Within RPBE, ZrTa$_6$B$_{14}$ in No. 175 (compare: mixture) is found to have a RPBE equilibrium volume of 9.49 Å3/atom and an E$_{form}$ (GGA-RPBE) of -0.690 eV per atom.
Bi$_2$ThO$_4$Cl$_2$ in No. 139 was studied in r²SCAN+D4, averaged at 300 K, where its mean hole effective mass m$_h$* equals 1.00 m_0.
Within PBEsol, Cu: the Cu(111) surface with 3 O and 3 H added, structure d43ec9 is found to have an E − E$_{initial}$ of -3.82 eV.
Within DFT (r2SCAN), MgZrN$_2$ in No. 141 is found to have a density of 5.21 g cm⁻³, a signed distance to the hull of all other phases (positive above) of -112 meV per atom and a cohesive energy (E$_{coh}$) of 5.85 eV per atom.
the SmPdAu$_2$(0 1 0) surface in No. 31 was studied in RPBE, where its E$_{ad}$ of C using RPBE equals 4.28 eV, its RPBE-calculated adsorption energy E$_{ads}$ for CH$_3$ equals 1.28 eV and its DFT-RPBE adsorption energy of atomic carbon minus that of CH$_3$ equals 3.00 eV.
Within DFT (r2SCAN), Mg3Ti2O5 in I4/mmm (remark: the magnetic order is undecided) is found to have a maximum atomic magnetic moment μ$_{max}$ of 0.15 μB, a magnetic polarization J of 0.05 T, an unsigned degree of spin polarisation at E$_F$ of 17 % and a FM stabilisation energy against the most favourable competing order of 0.0 meV per magnetic atom.
BaCeN$_2$ in No. 194 was studied in the study of doping limits (r²SCAN+rVV10, against HSE06's band edges), where its E$_F$ − E$_V$ at the p-type doping limit equals 0.95 eV, its n-type Fermi-level pinning position below the conduction band edge equals -0.72 eV and its larger of the n-type and p-type doping limits equals 0.95 eV.
The (001) surface of SrCu2O2 in I41/amd was studied in r²SCAN+rVV10, where its VBM depth below vacuum equals 3.5 eV.